When WS$_{2}$O [P4/mmm] is calculated with LDA, the density of states within about 0.4 eV of the Fermi energy is 0.316 states/eV per atom.
When InAl$_{3}$P$_{2}$As$_{2}$ [Fmm2] is calculated with PBEsol, the E$_{form}$ is -0.42 eV/atom.
When a neutral Mo vacancy in TiMoC2 [R-3m] (28-atom cell) is calculated with r²SCAN, the mean outward relaxation of the nearest neighbours around the defect is 0.021 Å and the maximum host-atom displacement Δr$_{max}$ is 0.084 Å.
We ran PBE on a (001) film of Co (about 14 Å thick, with Fe for the outermost Co) and found that its WF is 4.72 eV.
When SnPtCdLi [F-43m] is calculated with PET-OMAD-S (machine-learned potential), the average volume per atom is 17.1 Å³/atom.
When substitutional Au on the Zn site in zinc germanium nitride [R3m] (1 in 7) is calculated with PBEsol, the lattice constant a is 3.197 Å, the cell length c is 15.93 Å, the average distance from the impurity site to the 4 nearest atoms is 2.175 Å and the relative change in volume per atom is 1.979 %.
When the (11-20) facet of strontium cerate [P3m1] (3.8 Å film) is calculated with SevenNet-0 (machine-learned potential), the surface formation energy is 0.67 J/m^2.
We ran PBEsol on a slab cut parallel to the (100) plane of NbAsP (about 8 Å thick (on the ordered crystal's own axes), with Si for the outermost As) and found that its WF is 4.05 eV.